DFT results

crystal  case  method  off-centre displacement of the B atom at charge 0 [Å]
4H-SiC  B(Si) center, on the 2b site with 4 C neighbours at a mean 1.89 Å  DD-RSH-CAM  0.30